Simulation summary

BaScSi (space group P4/nmm, #129)
functional: LDA
volume: 27 Å³ per atom

WAlO4 (space group Cmmm, #65)
functional: SCAN
density of states within about 0.2 eV of the Fermi level: 0.136 states/eV per atom